Calculated properties

Ti in place of one Rh atom 0.7 Å below the stepped Rh(211) surface by RPBE on rescaled rev-vdW-DF2 geometries (remark: the same calculation in rev-vdW-DF2 missed its lab check on pure metals) → reaction energy ΔE for host + Ti(s) → Ti-substituted host + Rh(s) -2.32 eV, impurity segregation energy, E(this site) − E(same site type 4.5 Å deep) -0.14 eV